Simulation summary

| formula | space group | case | method | remark | result | experiment |
|---|---|---|---|---|---|---|
| SrYAgSe3 | C2/m | - | PBEsol | doubtful: it relaxed to a cell whose proportions differ from the given one's by over 8% | calculated widest DOS gap near the Fermi level EF 0.610 eV; calculated E_LUMO − E_HOMO 0.610 eV | - |
| GaAl5As3Sb3 | Pm, #6 | neutral point defect Al_Sb (site 2 of 3), 48-atom supercell | r²SCAN+rVV10 | doubtful | calculated widest DOS gap near the Fermi level EF 0.261 eV; calculated E_LUMO − E_HOMO 0.207 eV | - |
| Y2Sc2In3N7 | R3m, #160 | - | HSE06 | - | calculated widest DOS gap near the Fermi level EF 2.160 eV; calculated E_LUMO − E_HOMO 2.160 eV | - |
| alpha-quartz GeO2 | P3121 | Bi substituting for Ge, 1 in 9 | HSE12 | - | calculated widest DOS gap near the Fermi level EF 2.317 eV; calculated E_LUMO − E_HOMO 1.765 eV; cell spin magnetic moment 1 μ_B; highest spin moment of any atom 0.246 μ_B | undoped GeO2 (hexagonal, quartz type, P3121): band gap = 6.6 eV |